Computed values

At the GGA-PBEsol level, interstitial Mn in 3C-SiC (+2 charge state with 5 unpaired e⁻) shows an on-site force constant of Mn (in any direction) of 24.1 eV/Å².